Simulation summary

Crystal & Case & Theory & Remark & CTL (-1/-2) relative to the m-HfO$_{2}$ VBM [eV] \\
\hline
an O vacancy near the interface of monoclinic HfO2(001) on amorphous SiO2 & 0.6 Å into the amorphous SiO2 from interface 2, at a site bonded to 1 Hf + 1 Si & HISS & one site in one model; one charge is only metastable; the same calculation in HSE06 missed its lab check & 6.62 \\